DFT results

Compound	Symmetry	Method	Result
MgCuSi2O6	C2/c, #15	r2SCAN+U	absolute value of the nuclear quadrupole coupling constant of magnesium 17.4 MHz; highest NQR transition frequency for Mg 5.23 MHz; Si-site Vzz -3.73 ×10²¹ V/m²; EFG asymmetry (Si) 0.43
In8Pd6Mg	R-3, #148	r2SCAN	absolute value of the nuclear quadrupole coupling constant of palladium 31.7 MHz; highest NQR transition frequency for Pd 9.05 MHz
Co2La8Ca	C2/m, #12	r2SCAN	absolute value of the nuclear quadrupole coupling constant of cobalt 104 MHz; highest NQR transition frequency for Co 22.2 MHz
In2IrNi	P4/mmm, #123	r2SCAN	absolute value of the nuclear quadrupole coupling constant of indium 47.8 MHz; highest NQR transition frequency for In 7.97 MHz
RbCsGeSe2S	C2/m, #12	r2SCAN+rVV10	absolute value of the nuclear quadrupole coupling constant of rubidium 9.73 MHz; highest NQR transition frequency for Rb 5.03 MHz; Ge-site Vzz -9.12 ×10²¹ V/m²; EFG asymmetry (Ge) 0.77; absolute value of the nuclear quadrupole coupling constant of germanium 43.2 MHz; highest NQR transition frequency for Ge 6.85 MHz
Sr2H2Po	I4/mmm, #139	r2SCAN	absolute value of the nuclear quadrupole coupling constant of hydrogen 0.0036 MHz; highest NQR transition frequency for H 0.0027 MHz; Po-site Vzz 15.0 ×10²¹ V/m²; EFG asymmetry (Po) 0.00
AlZn4Ag3La2	P-4m2, #115	r2SCAN	absolute value of the nuclear quadrupole coupling constant of aluminum 6.09 MHz; highest NQR transition frequency for Al 1.83 MHz
Cs2EuCl4	I4/mmm	r2SCAN+rVV10	absolute value of the nuclear quadrupole coupling constant of europium 38.1 MHz; highest NQR transition frequency for Eu 11.4 MHz
Pt5CoMn2	Pbam, #55	r2SCAN	absolute value of the nuclear quadrupole coupling constant of cobalt 48.2 MHz; highest NQR transition frequency for Co 9.43 MHz
CuRuSc2	P4/mmm, #123	r2SCAN	absolute value of the nuclear quadrupole coupling constant of ruthenium 96.6 MHz; highest NQR transition frequency for Ru 29.0 MHz; Cu-site Vzz 0.88 ×10²¹ V/m²; EFG asymmetry (Cu) 0.00; absolute value of the nuclear quadrupole coupling constant of copper 4.70 MHz; highest NQR transition frequency for Cu 2.35 MHz
RuV2B2	Cmmm, #65	r2SCAN	absolute value of the nuclear quadrupole coupling constant of ruthenium 32.2 MHz; highest NQR transition frequency for Ru 8.69 MHz; B-site Vzz -0.06 ×10²¹ V/m²; EFG asymmetry (B) 0.29; absolute value of the nuclear quadrupole coupling constant of boron 0.054 MHz; highest NQR transition frequency for B 0.028 MHz
HfKS2F	P21/m, #11	r2SCAN	absolute value of the nuclear quadrupole coupling constant of hafnium 883 MHz; highest NQR transition frequency for Hf 188 MHz; F-site Vzz 3.88 ×10²¹ V/m²; EFG asymmetry (F) 0.16
C14H12N2NiO4	P21/c	r2SCAN+rVV10	absolute value of the nuclear quadrupole coupling constant of nickel 75.6 MHz; highest NQR transition frequency for Ni 38.5 MHz
ZrScLiS4	Imma, #74	r2SCAN	absolute value of the nuclear quadrupole coupling constant of scandium 4.34 MHz; highest NQR transition frequency for Sc 0.907 MHz; Zr-site Vzz -2.65 ×10²¹ V/m²; EFG asymmetry (Zr) 0.01; absolute value of the nuclear quadrupole coupling constant of zirconium 11.3 MHz; highest NQR transition frequency for Zr 3.38 MHz
AlSbO4	I41md, #109	r2SCAN	absolute value of the nuclear quadrupole coupling constant of antimony 77.8 MHz; highest NQR transition frequency for Sb 21.1 MHz
ZrNiBN	P4/nmm	r2SCAN	absolute value of the nuclear quadrupole coupling constant of nickel 5.69 MHz; highest NQR transition frequency for Ni 2.85 MHz; B-site Vzz -0.83 ×10²¹ V/m²; EFG asymmetry (B) 0.00; absolute value of the nuclear quadrupole coupling constant of boron 0.811 MHz; highest NQR transition frequency for B 0.406 MHz
AlTcGe	I4mm, #107	r2SCAN	absolute value of the nuclear quadrupole coupling constant of aluminum 6.02 MHz; highest NQR transition frequency for Al 1.81 MHz; Ge-site Vzz -2.47 ×10²¹ V/m²; EFG asymmetry (Ge) 0.00; absolute value of the nuclear quadrupole coupling constant of germanium 11.7 MHz; highest NQR transition frequency for Ge 1.95 MHz
ThCs2Cl8	C2/m, #12	r2SCAN+rVV10	absolute value of the nuclear quadrupole coupling constant of thorium 1296 MHz; highest NQR transition frequency for Th 364 MHz
Sn2CuV	P4/nmm, #129	r2SCAN	absolute value of the nuclear quadrupole coupling constant of copper 1.49 MHz; highest NQR transition frequency for Cu 0.744 MHz
ZnCo2CrC	P4/mmm, #123	r2SCAN	absolute value of the nuclear quadrupole coupling constant of cobalt 59.5 MHz; highest NQR transition frequency for Co 12.6 MHz; Zn-site Vzz 1.37 ×10²¹ V/m²; EFG asymmetry (Zn) 0.00; absolute value of the nuclear quadrupole coupling constant of zinc 4.05 MHz; highest NQR transition frequency for Zn 1.22 MHz
Nb2MnFe3	P63/mmc	r2SCAN	absolute value of the nuclear quadrupole coupling constant of manganese 13.2 MHz; highest NQR transition frequency for Mn 3.97 MHz; Fe-site Vzz -4.74 ×10²¹ V/m²; EFG asymmetry (Fe) 0.44
PdZrSi3	P2/m, #10	r2SCAN	absolute value of the nuclear quadrupole coupling constant of palladium 52.6 MHz; highest NQR transition frequency for Pd 14.2 MHz
PtMgCuO4	Imma, #74	r2SCAN+U	absolute value of the nuclear quadrupole coupling constant of magnesium 4.13 MHz; highest NQR transition frequency for Mg 1.23 MHz
MoMgO4	C2/c, #15	r2SCAN+rVV10	absolute value of the nuclear quadrupole coupling constant of molybdenum 7.00 MHz; highest NQR transition frequency for Mo 2.02 MHz
Ca8Sr6Ba	R-3, #148	r2SCAN	absolute value of the nuclear quadrupole coupling constant of strontium 5.89 MHz; highest NQR transition frequency for Sr 0.979 MHz
PdIrMg2	P4/mmm, #123	r2SCAN	absolute value of the nuclear quadrupole coupling constant of palladium 63.9 MHz; highest NQR transition frequency for Pd 19.2 MHz
MoHfC2	R3m, #160	r2SCAN	absolute value of the nuclear quadrupole coupling constant of molybdenum 4.97 MHz; highest NQR transition frequency for Mo 1.49 MHz
HfNi2ZnAl4	I4/mmm	r2SCAN	absolute value of the nuclear quadrupole coupling constant of nickel 6.79 MHz; highest NQR transition frequency for Ni 3.40 MHz; Zn-site Vzz 5.25 ×10²¹ V/m²; EFG asymmetry (Zn) 0.00; absolute value of the nuclear quadrupole coupling constant of zinc 15.5 MHz; highest NQR transition frequency for Zn 4.64 MHz
NaCmTiO4	P4/nmm, #129	r2SCAN	absolute value of the nuclear quadrupole coupling constant of titanium 14.0 MHz; highest NQR transition frequency for Ti 3.00 MHz
Hf2KTe4	C2/m, #12	r2SCAN+rVV10	absolute value of the nuclear quadrupole coupling constant of hafnium 815 MHz; highest NQR transition frequency for Hf 174 MHz
PdPtSb2	P-3m1	r2SCAN	absolute value of the nuclear quadrupole coupling constant of antimony 39.5 MHz; highest NQR transition frequency for Sb 11.9 MHz
Ca6ZnAl	I4/mmm	r2SCAN	absolute value of the nuclear quadrupole coupling constant of aluminum 1.14 MHz; highest NQR transition frequency for Al 0.343 MHz